Computed values

Task: estimate the ωB97M-V//ωB97X-D3(BJ) result for OH⁻ loss from GeF2(OH)2⁻ to form GeF2(OH) in the gas phase (remark: not checked against measurements).
Answer: energy of dissociation at 0 K 3.44 eV

Q: What does ωB97M-V//ωB97X-D3(BJ) give for the gas-phase dissociation GaMe3(NHMe2)⁺ → GaMe2(NHMe2) + CH3⁺ (remark: not checked against measurements)?
A: The energy of dissociation at 0 K is 5.43 eV.

Q: What does ωB97M-V//ωB97X-D3(BJ) give for the gas-phase reaction TeI4⁻ → TeI3 + I⁻ (remark: not checked against measurements)?
A: The energy of dissociation at 0 K is 1.66 eV.

Task: estimate the ωB97M-V//ωB97X-D3(BJ) result for the dissociation of gaseous SbCl5⁺ into SbCl4 and Cl⁺ (remark: not checked against measurements).
Answer: energy of dissociation at 0 K 4.98 eV

Task: estimate the ωB97M-V//ωB97X-D3(BJ) result for gas-phase fragmentation of the FeO⁻ anion to Fe⁻ and atomic O (remark: not checked against measurements; unsure, as CCSD(T) disagrees; spin-contaminated).
Answer: energy of dissociation at 0 K 5.29 eV

Task: estimate the ωB97M-V//ωB97X-D3(BJ) result for the gas-phase dissociation V(NMe2)⁻ → V⁻ + NMe2 (remark: not checked against measurements).
Answer: energy of dissociation at 0 K 2.99 eV

Task: estimate the ωB97M-V//ωB97X-D3(BJ) result for the gas-phase dissociation SiCl2(OMe)⁻ → SiCl(OMe)⁻ + Cl (remark: not checked against measurements).
Answer: energy of dissociation at 0 K 4.92 eV

Task: estimate the ωB97M-V//ωB97X-D3(BJ) result for the gas-phase dissociation Ti(SH)2⁻ → Ti(SH) + SH⁻ (remark: not checked against measurements; a ground state's spin is unsure).
Answer: energy of dissociation at 0 K 2.86 eV

Q: What does ωB97M-V//ωB97X-D3(BJ) give for the gas-phase dissociation Hf(tBu)Cl3⁺ → HfCl3⁺ + tBu (remark: not checked against measurements)?
A: The energy of dissociation at 0 K is 2.56 eV.

Q: What does ωB97M-V//ωB97X-D3(BJ) give for the gas-phase dissociation BH3(thf)⁺ → BH2(thf) + H⁺ (thf: tetrahydrofuran) (remark: not checked against measurements)?
A: The energy of dissociation at 0 K is 9.26 eV.

Task: estimate the ωB97M-V//ωB97X-D3(BJ) result for the gas-phase dissociation WH2Cl2⁺ → WHCl2 + H⁺ (remark: not checked against measurements).
Answer: energy of dissociation at 0 K 8.13 eV

Q: What does ωB97M-V//ωB97X-D3(BJ) give for gas-phase H atom loss from BH⁺ to form B⁺ (remark: not checked against measurements)?
A: The energy of dissociation at 0 K is 2.05 eV.

Q: What does ωB97M-V//ωB97X-D3(BJ) give for the gas-phase dissociation Sn(NMe2)4⁺ → Sn(NMe2)3⁺ + NMe2 (remark: not checked against measurements)?
A: The energy of dissociation at 0 K is 1.63 eV.

Q: What does ωB97M-V//ωB97X-D3(BJ) give for the dissociation of AuS⁺ in vacuum into a neutral gold atom and a singly charged sulfur cation (remark: not checked against measurements; includes a large, rough spin-orbit shift)?
A: The energy of dissociation at 0 K is 4.15 eV.

Task: estimate the ωB97M-V//ωB97X-D3(BJ) result for the gas-phase dissociation PH2(SH)⁺ → PH2 + SH⁺ (remark: not checked against measurements).
Answer: energy of dissociation at 0 K 4.16 eV

Q: What does ωB97M-V//ωB97X-D3(BJ) give for the gas-phase dissociation Pt(CO)2(NCMe)⁺ → Pt(CO)2⁺ + MeCN (NCMe: acetonitrile) (remark: not checked against measurements; far from the other functionals)?
A: The energy of dissociation at 0 K is 1.97 eV.

Task: estimate the ωB97M-V//ωB97X-D3(BJ) result for the gas-phase dissociation Co(SiCl3)(CO)⁺ (rearranged) → Co(SiCl3) + CO⁺ (remark: not checked against measurements).
Answer: energy of dissociation at 0 K 7.92 eV

Task: estimate the ωB97M-V//ωB97X-D3(BJ) result for the gas-phase reaction CH2FCHF2⁻ (weakly bound complex) → CHF2⁻ + CH2F (parent molecule: 1,1,2-trifluoroethane) (remark: not checked against measurements; the ion is at best metastable).
Answer: energy of dissociation at 0 K 2.78 eV

Task: estimate the ωB97M-V//ωB97X-D3(BJ) result for gas-phase CO elimination from Pt(C2H4)(CO)2⁻ yielding Pt(C2H4)(CO)⁻ (remark: not checked against measurements).
Answer: energy of dissociation at 0 K 0.95 eV

Q: What does ωB97M-V//ωB97X-D3(BJ) give for the breakup of the free negative ion Zr(O)H⁻ into ZrO⁻ and H fragments (remark: not checked against measurements)?
A: The energy of dissociation at 0 K is 2.83 eV.

Task: estimate the ωB97M-V//ωB97X-D3(BJ) result for the reaction ScBr2(NH2)⁺(g) → ScBr2(g) + NH2⁺(g) (remark: not checked against measurements; unsure, as CCSD(T) disagrees).
Answer: energy of dissociation at 0 K 5.94 eV

Task: estimate the ωB97M-V//ωB97X-D3(BJ) result for the breakup of the free negative ion SiH2ClBr⁻ into SiH2Cl⁻ and Br fragments (remark: not checked against measurements).
Answer: energy of dissociation at 0 K 2.51 eV

Q: What does ωB97M-V//ωB97X-D3(BJ) give for the gas-phase dissociation 2-C5F8⁺ → CF3CCCF2CF2⁺ + F (parent molecule: octafluoro-2-pentyne) (remark: not checked against measurements)?
A: The energy of dissociation at 0 K is 2.52 eV.

Task: estimate the ωB97M-V//ωB97X-D3(BJ) result for the gas-phase dissociation GaBr3(C2H4)⁺ → GaBr3⁺ + C2H4 (remark: not checked against measurements).
Answer: energy of dissociation at 0 K 1.17 eV

Task: estimate the ωB97M-V//ωB97X-D3(BJ) result for the gas-phase dissociation CuF(vtms)⁺ (rearranged) → CuF⁺ + SiMe3(vinyl) (vtms: vinyltrimethylsilane) (remark: not checked against measurements; the double hybrid and the other functionals disagree).
Answer: energy of dissociation at 0 K 3.57 eV

Task: estimate the ωB97M-V//ωB97X-D3(BJ) result for the gas-phase dissociation FeCpH(CO)2⁻ → FeH(CO)2⁻ + Cp (remark: not checked against measurements; the double hybrid and the other functionals disagree; spin-contaminated).
Answer: energy of dissociation at 0 K 2.59 eV

Q: What does ωB97M-V//ωB97X-D3(BJ) give for the reaction ZrHF⁺(g) → ZrF⁺(g) + H(g) (remark: not checked against measurements)?
A: The energy of dissociation at 0 K is 2.77 eV.

Task: estimate the ωB97M-V//ωB97X-D3(BJ) result for the dissociation of gaseous NbOCl⁺ into NbCl and O⁺ (remark: not checked against measurements).
Answer: energy of dissociation at 0 K 13.30 eV

Q: What does ωB97M-V//ωB97X-D3(BJ) give for the reaction BF2(OH2)⁺(g) → BF2(g) + H2O⁺(g) (remark: not checked against measurements)?
A: The energy of dissociation at 0 K is 7.09 eV.

Q: What does ωB97M-V//ωB97X-D3(BJ) give for the gas-phase reaction HfCl(NH2)2⁻ → Hf(NH2)2 + Cl⁻ (remark: not checked against measurements; the spin-orbit correction may lower a closed shell slightly too much)?
A: The energy of dissociation at 0 K is 2.12 eV.

Q: What does ωB97M-V//ωB97X-D3(BJ) give for the gas-phase reaction TiF4(PH3)⁻ (weakly bound complex) → TiF4⁻ + PH3 (remark: not checked against measurements)?
A: The energy of dissociation at 0 K is 0.16 eV.

Q: What does ωB97M-V//ωB97X-D3(BJ) give for the gas-phase dissociation AlH2(OiPr)⁺ → AlH(OiPr) + H⁺ (remark: not checked against measurements)?
A: The energy of dissociation at 0 K is 7.66 eV.